Simulation summary

## monoclinic HfO$_2$ ($\bar{1}$11) surface after fluorination (18.3 × 10¹⁴ F atoms/cm²), surface Hf atom (bonded to 3 O and 4 F, and to O of the adsorbate; 2.1 Å below the adsorbate-free surface's top heavy atom) beside intact adsorbed H2O2, adsorption density 0.76 nm⁻²
r2SCAN ΔSCF on r2SCAN+rVV10 geometries results
remark: its lab check passed, but had no case like this; the surface is metastable, as it has a lower form; a bond of the surface opens; less sure for a transition metal in a compound
Hf 4f7/2 binding energy shift relative to the substrate peak: 0.98 eV
initial-state term of ΔE$_B$(Hf 4f7/2) relative to the substrate line: 0.73 eV
final-state (screening) contribution to the Hf 4f7/2 binding energy shift from the substrate line: 0.25 eV